According to r²SCAN+rVV10, one Cl2 molecule in amorphous C96H54 (a-C:H, [H] = 36 at.%) (most stable site in a single supercell, center 1.5 Å from the nearest unperturbed host atom, shortest guest–host distance d(Cl–H) = 2.18 Å, static) (remark: the glass is a bond-switching model; for the intact gas, which may also react with the glass) has an overall charge on the molecule by Bader partitioning of -0.04 e, a guest molecule bond length of 1.980 angstrom, a maximum host-atom displacement of 1.14 angstrom and a glass strain energy of 0.77 eV.
At the r²SCAN+rVV10 level, one H2O molecule in hydrogenated amorphous silicon carbon nitride (SiCN:H) with 21 at.% H (model composition Si46N32C26H28) (most stable site in a single supercell, center 2.14 Å from the nearest unperturbed host atom, shortest guest–host distance d(H–N) = 2.00 Å, static) (remark: the glass is a bond-switching model; for the intact gas, which may also react with the glass) shows an overall charge on the molecule by Bader partitioning of -0.02 e, a max. bond length (molecule) of 0.982 angstrom, a maximum host-atom displacement of 1.32 angstrom and a glass strain energy of 0.01 eV.
At the r²SCAN+rVV10 level, one HCl molecule in amorphous SiC:H dielectric whose H atomic fraction is 42% (represented by Si40C44H60) (at one cell's bottleneck, in a ring of 9 Si and 9 C atoms, centred 1.59 Å from the nearest atom of the undisturbed glass, closest contact H to H 1.17 Å, at the transition state) (remark: the glass is a bond-switching model; for the intact gas, which may also react with the glass; a lower path may be missing) shows an overall charge on the molecule by Bader partitioning of -0.14 e, a guest molecule bond length of 1.363 angstrom, a maximum host-atom displacement of 0.53 angstrom and a glass strain energy of 1.10 eV.
At the r²SCAN+rVV10 level, one triplet O2 molecule in amorphous Si2N2O (at one cell's lowest site, centred 2.58 Å from the nearest atom of the undisturbed glass, closest contact O to O 2.54 Å, at rest) (remark: a learned potential made the glass; the search can miss sites where the gas takes an electron or reacts) shows an overall charge on the molecule by Bader partitioning of -0.04 e, a fraction of the free-molecule spin retained on the molecule of 0.99, a guest molecule bond length of 1.227 angstrom, a maximum host-atom displacement of 0.10 angstrom and a glass strain energy of 0.04 eV.